Simulation summary

AgLa5 in P4/mmm, ε_biax = +3% in the (110) plane, all other strains zero by HSE06 (remark: without LO-TO splitting) => highest phonon wavenumber at q = 0 (without LO–TO splitting) 89 1/cm
ordered Sn0.5Si0.5O2 in Pmmm by r2SCAN => lowest zone-center optical phonon frequency (negative if imaginary) -230.3 1/cm